Simulation summary

RPBE run on trigonal silicon(IV) oxide (P3_121, #152), alpha-quartz form, loaded perpendicular to (10-10), transverse cell dimensions held constant finished: true tensile stress σ at ε = 21% = 34.6 GPa, true tensile stress σ at ε = 24% = 38.2 GPa, true tensile stress σ at ε = 27% = 41.4 GPa, true tensile stress σ at ε = 30% = 43.3 GPa, true tensile stress σ at ε = 30.8% = 43.4 GPa
optB88-vdW//r²SCAN+rVV10 run on amorphous Si3N4 surface with 4.3 NH2 nm⁻² and 4.3 NH nm⁻², inhibitor layer of methanesulfonic acid (bound by MeSO3H + NH2* → CH3SO3* + NH3), in-plane cell area 1.16 nm² (remark: r2SCAN+rVV10 missed its lab check on layers' densities and losses; one patch of a glass that a learned potential made; the slab has a lower form) finished: θ_sat, until sites run out or further molecules gain over 0.8 eV less than the first = 3.4 molecules per nm²
GGA-PBEsol run on La+Ta co-substituted ZrO2 with the tetragonal P42/nmc structure (cation-site fractions: 12.5% La, 12.5% Ta), fully relaxed, single Zr24La4Ta4O64 SQS (remark: not checked against measurements) finished: shortest edge length of the pseudo-cubic unit cell = 5.146 Å, second-longest pseudocubic lattice parameter = 5.158 Å, longest pseudocubic lattice parameter = 5.212 Å
rev-vdW-DF2 run on one nitrogen atom incorporated on the tantalum sublattice of TaSi2 at 0.8 Å below the silicon-terminated (10-12) face, nitrogen relaxes away from the ideal site (remark: this method missed its lab check on pure metals; a host atom moved far off its site; metastable, as a structure with a displaced host atom lies lower) finished: E_form(N_Ta) with respect to NH3(g) − 3/2 H2(g) and solid Ta = 2.94 eV, E_seg (vs. equivalent site 4.2 Å deep, negative when this site is preferred) = -1.83 eV
ωB97M-V/SMD//B3LYP-D4 run on first transition state in the aqueous cleavage of the Si-O bond of SiF3-OB(OH)2 (a cluster model of borosilicate glass) by HF, 3 further explicit waters, etchant at 1 mol/L, associative path; at this point: Si-F forms and H transfer finished: Wiberg bond order (WBO) of the silicon–oxygen bond to the leaving group = 0.75, charge of the central Si in Knizia's intrinsic atomic orbital scheme = 2.11 e, intrinsic atomic orbital (IAO) charge of the departing oxygen = -0.87 e, bond order (Wiberg) of the nascent Si–F bond = 0.15
PBE0-D3(BJ)//ωB97X-D3(BJ) run on dissociative electron attachment to gas-phase ZnH(SiH3) forming SiH3⁻ and ZnH (remark: not checked against measurements) finished: 0 K thermochemical limit for the reaction = 1.53 eV
harmonic transition-state theory on RPBE//rev-vdW-DF2 run on the reaction SiF2I2* → SiFI2* + F* on Si-terminated MnP-type RhSi(011) (axes b < a < c) (remark: the path may rise further; only an estimate, as no saddle converged; further bonds break past the saddle; the reactant is unbound in this method, so this means little) finished: log10 of the forward rate coefficient in s⁻¹ at 200 °C = 8.4, log10 of the forward rate coefficient in s⁻¹ at 300 °C = 9.0, log10 of the forward rate coefficient in s⁻¹ at 400 °C = 9.4
r²SCAN-D4/SMD//B3LYP-D4 run on the aqueous cleavage of the As-O bond of As(OH)2-OAs(OH)2 (a cluster model of the native oxide of a III-V compound of As) by H2O2 (keeping its O-O bond), 3 further explicit waters, etchant at 1 mol/L, direct path with no adduct (remark: this method missed its lab check; the change with temperature is unreliable; a lower path may exist) finished: log10(k_Eyring/s⁻¹) per bond at 80 °C with 1 mol/L etchant = 2.1
RPBE//rev-vdW-DF2 run on SiF3(ads) → SiF2(ads) + F(ads) on the Mo(111) surface finished: activation barrier relative to the adsorbed reactant = 0.41 eV
r2SCAN meta-GGA run on beta-carborundum, point defect Cd_C finished: Bader charge on Cd for defect charge state q = +4 = 0.02 e, Bader charge on Cd for defect charge state q = +3 = -0.01 e
HSE06 hybrid DFT run on wurtzite AlN (P63mc), Fe on Al's site, neutral, 5 unpaired electrons finished: smallest eigenvalue of the on-site force-constant matrix of Fe = 18.0 eV/Å², on-site force constant of Fe along the intermediate principal axis = 20.3 eV/Å², largest eigenvalue of the on-site force-constant matrix of Fe = 20.3 eV/Å²
PBEsol on HSE06 geometries run on monoclinic hafnium(IV) oxide, point defect Ta_i, charge 0, spin 1/2, about C1 symmetry, nucleus: Hf with 7 O at 2.07 to 2.30 Å and 1 Ta at 2.60 Å, 2.6 Å from the atom with the most spin finished: site spin magnetisation (Voronoi-cell integration) = 0.070 electrons
r²SCAN+rVV10 run on clean TiN(100), MoO2Cl2 adsorbed on a full inhibitor layer of 1,3-dimethylimidazol-2-ylidene (bound by IMe → C5H7N2* + ½ H2; 3.4 per nm²), in-plane cell area 1.78 nm² (remark: not checked against measurements; its electronic state is in doubt) finished: molecular ΔE_ads (negative for binding) = -3.72 eV
DLPNO-CCSD(T)/CBS//B3LYP-D4 plus ωB97M-V/SMD solvation run on OH⁻-induced Si–H bond rupture in SiH(SiH3)2-H (a molecular model of silicon) in aqueous media, associative pathway, 2 additional explicit waters, etchant concentration 1 mol/L (remark: this method missed its lab check; rough, as its top isn't a saddle) finished: Gibbs free energy barrier at 25 °C (largest rise from the reactants or any preceding minimum) = 73.8 kJ/mol, log10(k_Eyring/s⁻¹) per bond at 25 °C with 1 mol/L etchant = -0.1
scalar-relativistic ωB97M-V run on single gas-phase pair of neutral C and Co atoms, vs. E_cm, classical scattering on the repulsive part of V(r), lowest state found (remark: not checked against measurements) finished: elastic momentum-transfer cross section Q_m at 100 eV = 1.75 Å², elastic momentum-transfer cross section Q_m at 300 eV = 1.05 Å², elastic momentum-transfer cross section Q_m at 1000 eV = 0.498 Å², elastic momentum-transfer cross section Q_m at 3000 eV = 0.204 Å²
r2SCAN meta-GGA run on a-InGaZnO (In:Ga:Zn = 4:1:1), O atom (bonded to 2 In and 1 Ga; 2.79 Å from the defect) at an O vacancy holding one H (charge +1; as H on metal; the missing O was bonded to 3 In and 1 Ga; nearest metals In at 2.2 Å, In at 2.2 Å, In at 2.3 Å, Ga at 2.4 Å and In at 3.1 Å) (remark: such values missed their lab check; a learned potential made the glass) finished: C_Q(¹⁷O) = 4.50 MHz, asymmetry parameter η of the electric field gradient tensor = 0.28
r2SCAN meta-GGA run on Al-terminated θ-CuAl2(001) with one adsorbed H atom per cell, 144 Å² surface cell (remark: not checked against measurements) finished: fraction of reflected electrons with conserved in-plane wavevector = 0.96, electron interband reflection coefficient = 0.15
rev-vdW-DF2 run on CH3CH2CH2CH3 adsorbed on Ru/Si-terminated CsCl-type RuSi(110) finished: ΔE_ZPE,ads = -0.03 eV, sum of net atomic Bader charges over the adsorbate = 0.00 e, work-function difference between the surface with and without the adsorbate, one adsorbate per 0.97 nm² = -0.57 eV, maximum harmonic vibrational wavenumber of the adsorbate = 3012 cm^-1
GGA-PBEsol run on wurtzite AlN with Zn on 16.7% of the cation sites and Hf on 16.7% of the cation sites, (0001) film at -2% biaxial strain, one quasi-random Al32Zn8Hf8N48 cell (remark: not checked against measurements) finished: static k value perpendicular to the c-axis at fixed strain = 9.92, static k value along c at fixed strain = 12.80
ωB97M-V//ωB97X-D3(BJ) run on gas-phase dissociative ionization e⁻ + SnH3(OMe) → SnH3 + OCH3⁺ (rearranged) + 2 e⁻ (remark: not checked against measurements) finished: 0 K thermochemical limit for the reaction = 10.39 eV
harmonic transition-state theory on RPBE//rev-vdW-DF2 run on reaction MeCpH* → (MeCp)* + H* on Rh(111), MeCpH: 1-methylcyclopentadiene finished: log10 of the forward rate coefficient in s⁻¹ at 200 °C = 9.9, log10 of the forward rate coefficient in s⁻¹ at 300 °C = 10.5, log10 of the forward rate coefficient in s⁻¹ at 400 °C = 10.9, log10 of the reverse rate coefficient in s⁻¹ per surface site at 300 °C, for unit coverages of the reacting species = 5.1, log10 γ at 300 °C, γ = reaction probability per gas-surface collision = -2.6
a mean-field microkinetic model on rev-vdW-DF2 (worse than guessing on published processes) run on thermal ALD of Ir on Ir(111) from IrH(CO)4, then O2, then H2, doses: 10 Pa for 2 s then 100 Pa for 10 s then 100 Pa for 10 s, with 5 s purges (remark: this model missed its lab check; the model has no sink for the precursor's carbon, so any that stays limits growth; the film may be impure) finished: ALD window lower temperature limit, 50–400 °C scan = 50 °C
r²SCAN+rVV10 run on a free-standing (011) film of 8 cation layers cut from polar orthorhombic (Pca21) ZrO2, polar axis c, with 1 × (F⁻ added on the positive face and H⁺ added on the negative face) per 38 Å² cell (remark: not checked against measurements) finished: effective CN in cation plane 7, counted from the surface toward which the polarization points = 6.8, effective CN in cation plane 8, counted from the surface toward which the polarization points = 5.3
r²SCAN-D4//ωB97X-D3(BJ) run on dissociative ionization of gaseous WO(OH) to WO⁺ + OH + 2e⁻ by electron impact (remark: not checked against measurements) finished: 0 K thermochemical limit for the reaction = 12.83 eV